Calculated properties

Crystal  Symmetry  Case  Functional  Result
SrAu2Al2  I4/mmm  element: Au  PBEsol, harmonic  root-mean-square displacement of Au along one axis at 298 K by PBEsol 0.100 Å
LuPdZn  P-62m  -  GGA-PBE  formation energy -0.73 eV per atom
Y5Os4Si14 (yttrium osmium silicide)  P21/c, No. 14  -  r²SCAN  highest vibration at Γ, without the longitudinal shift 530 cm⁻¹; lowest optical vibration 79 cm⁻¹; frequency of Y in step with its own copies 154 cm⁻¹
YAu3F6 (yttrium gold fluoride)  P-31m, No. 162  -  r²SCAN  static permittivity behind the polarons 7.8